| Crystal | Space group | Case | Theory | Remark | Result |
|---|---|---|---|---|---|
| monoclinic GaPt₂Zr₂ | C2/c | (010) slab, 5.6 Å film | r²SCAN+SOC | - | DOS within ~0.2 eV of E_F 0.746 states/eV per atom |
| monoclinic Al₅Ni₄Ru | C2/m | - | LDA | - | DOS within ~0.2 eV of E_F 0.481 states/eV per atom |
| trigonal Ni₂IrSb₆ | P-31m | (11-20) slab, 9.9 Å film | r²SCAN | doubtful | DOS within ~0.2 eV of E_F 0.463 states/eV per atom |
| tetragonal CuAu₂Sc₃ | P4/mmm | - | GGA-PBEsol | - | DOS within ~0.2 eV of E_F 0.746 states/eV per atom |
| cubic In₂Rh | Fm-3m | (111) slab, 3.6 Å film | WC+SOC | doubtful | DOS within ~0.2 eV of E_F 0.639 states/eV per atom |
| CaZn2Al2 | - | (100) film, about 8 Å thick | r²SCAN | doubtful | DOS within ~0.2 eV of E_F 0.417 states/eV per atom |
| bct Sn | I4/mmm | (101) slab, 12.8 Å film | r²SCAN+SOC | - | DOS within ~0.2 eV of E_F 0.564 states/eV per atom |
| orthorhombic Co₅Cr | Amm2 | (010) slab, 6.1 Å film | GGA-PBEsol | doubtful | DOS within ~0.2 eV of E_F 1.375 states/eV per atom; spin polarization near the Fermi level -28.04 %; largest atomic spin magnetic moment 1.908 μB |
| Au₃Ba₄ | - | (10-11)-cut slab, about 9 Å thick, with Ca for the outermost Ba | r²SCAN | - | DOS within ~0.2 eV of E_F 0.938 states/eV per atom |
| tetragonal CrV₈ | I4/mmm | (100) slab, 17.7 Å film | r²SCAN | - | DOS within ~0.2 eV of E_F 1.256 states/eV per atom |
| La₃Ba | - | (11-20)-cut slab, about 11 Å thick, with Ca for the outermost Ba | HSE | - | DOS within ~0.2 eV of E_F 1.265 states/eV per atom |
| hexagonal SnMn | P6/mmm | (10-11) slab, 4.2 Å film | r²SCAN | doubtful | DOS within ~0.2 eV of E_F 0.519 states/eV per atom; spin polarization near the Fermi level 19.38 % |